Calculated properties

1. α-cristobalite SiO₂(101) with 2.4 trimethylsilyl-capped oxygen atoms and 2.4 OH groups per nm², band of the symmetric C-H stretch of CH3 bonded to Si (5 modes per cell) at the reacting site after the step O-H* + SiMe3(NMe2) → O-SiMe3* + HNMe2, simulation cell of 1.6 nm²: PBEsol (remark: not checked against measurements; one of several forms of this termination; the product may have lower forms) IR intensity per cell from the dynamic dipole normal to the surface 6.4 km/mol
2. amorphous ternary oxide containing gallium and zinc in a mole ratio of 1 to 2, O atom (bonded to 1 Ga and 2 Zn; 3.60 Å from the defect) at interstitial H (charge +1; as a hydroxyl; nearest metals Zn at 2.4 Å, Zn at 2.5 Å, Ga at 2.6 Å, Zn at 2.7 Å and Ga at 3.4 Å): LAK on r2SCAN geometries (remark: such values missed their lab check; a learned potential made the glass; includes a lasting rearrangement of the glass) ¹⁷O QCC (C_Q) 3.51 MHz
3. gas-phase silylation reaction ReCl₅ + SiHCl₃ → Re(SiCl₃)Cl₄ + HCl: ωB97M-V//ωB97X-D3(BJ) (remark: not checked against measurements; strong spin-orbit coupling is left out) H(TS) − H(separated reactants) at 298 K on the triplet (S = 1) surface 123.1 kJ/mol
4. indium-doped 4H-SiC (P6_3mc) with [In_C] = 3.8×10²⁰ cm⁻³ (0.781% of that sublattice), neutral dopant in a periodic supercell, hexagonal site with 4 Si neighbors, undoped r2SCAN lattice parameters, 3m site symmetry, without SOC: LAK on r2SCAN geometries (remark: not checked against measurements; another form is close in energy, and other methods may prefer it) band velocity ratio to the undoped crystal, valence band, unfolded from the dopant superlattice, at the one-hole-per-dopant level 0.97, spectral weight retained by the unfolded valence band at the level one hole per dopant would reach 84 %, In-projected weight of the valence band at the energy reached by one hole per dopant 0.1 %, valence-band character on the replaced host atom in the undoped crystal at the one-hole-per-dopant Fermi level 0.6 %
5. HZO (Pc), V_O-Si_Hf associate, O site, 2 Hf + 1 Zr neighbours at a mean 2.11 Å, net moment 1 μB at charge -1 and 0 μB at charge -2: DD-r2SCAN (remark: it has rearranged away from the named sites; a lower electronic state was found; the host also self-traps holes; such values missed their lab check) vertical emission energy for radiative capture of a hole by the defect in charge state -2 4.26 eV, E_abs for hole photoemission to the valence band from q = -1 (vertical) 6.23 eV
6. amorphous In-Ga-Zn oxide (In:Ga:Zn = 5:1:3), H atom (neighbours In at 1.79 Å (which has 5 O), Zn at 1.84 Å (3 O); nearest O at 2.46 and 2.52 Å) at an O vacancy with one H 3.0 Å away (charge -1; as H on metal; the missing O was bonded to 1 Ga and 2 Zn; the metals nearest to the vacant site are Ga at 1.6 Å, Zn at 1.7 Å, Zn at 2.0 Å, Zn at 3.0 Å and Zn at 3.2 Å): HSE06 on r2SCAN geometries (remark: such values missed their lab check, which had only other elements; a learned potential made the glass; it may ionize in a larger cell; metals trap two of the electrons, and in HSE06 such forms are almost never as stable as charge +1) nuclear quadrupole coupling constant C_Q of ²H 0.046 MHz, electric-field-gradient (EFG) asymmetry η 0.62
7. 4H-silicon carbide, vanadium-for-silicon substitution next to a fluorine-for-carbon substitution, 4H polytype, charge +3, spin 1/2, on the quasi-cubic site of C and the quasi-cubic site of Si, about C1 symmetry, nucleus: C with 3 Si at 1.86 to 1.89 Å and 1 V at 1.91 Å, 1.91 Å from the atom with the most spin: PBEsol on HSE06 geometries isotropic HFCC for ¹³C -10.7 MHz, axial component b of the carbon-13 hyperfine tensor (A∥ = a + 2b) 1.13 MHz, spin-up minus spin-down electron count in the atom's Voronoi cell -0.004 electrons
8. BaF₂(111) facet, reaction Ba* + 2 F* + 2 CH4(g) → Ba vacancy + Ba(CH3)2(g) + 2 HF(g) at a top Ba atom (originally bonded to 7 F), cell area 1.48 nm²: r2SCAN+rVV10 (remark: this method missed its lab check on which materials etch) overall energy of reaction per atom etched 11.81 eV
9. gaseous InMeF, name: fluoro(methyl)indium: binary-encounter-Bethe (BEB) theory on G0W0 levels//ωB97X-D3(BJ) (remark: not checked against measurements) total ionisation cross section σ_ion for 10 eV electrons 0.191 Å², total ionisation cross section σ_ion for 12 eV electrons 0.470 Å², total ionisation cross section σ_ion for 15 eV electrons 1.24 Å², total ionisation cross section σ_ion for 20 eV electrons 3.01 Å², total ionisation cross section σ_ion for 30 eV electrons 5.53 Å², total ionisation cross section σ_ion for 50 eV electrons 7.97 Å²
10. missing O atom near the interface of noncrystalline SiO₂ with the β-Ga₂O₃(-201) surface, 5.1 Å into the amorphous SiO2 from interface 1, total charge 0, reaction: Si-Si + H2 → Si-H + H-Si: r2SCAN + transition-state theory with a kT/h prefactor (remark: one path at one site in one model; the reactants have a lower arrangement; not checked against measurements) log10 of the ZPE-corrected forward rate constant in s⁻¹ at 125 °C -9.0, log10 of the ZPE-corrected forward rate constant in s⁻¹ at 400 °C 0.2
11. reaction SiH3Cl* → SiH2Cl* + H* on Si-terminated MnP-type RhSi(011) (axes b < a < c) precovered with 4.4 PF3 per nm², A = 1.58 nm²: RPBE//rev-vdW-DF2 (remark: it binds differently on the clean surface) change in transition-state energy from the clean surface, with both energies relative to the gas 0.77 eV
12. Hf(NMe2)4 adsorbed on diamond(111), with one H on each top C atom, molecularly adsorbed at 1.14 per nm²: r2SCAN+rVV10 distortion energy of the surface on adsorption 0.00 eV, adsorbate preparation energy 0.08 eV, interaction energy of the strained adsorbate and surface in the distortion/interaction analysis -0.73 eV, change in nonlocal dispersion energy on adsorption -0.67 eV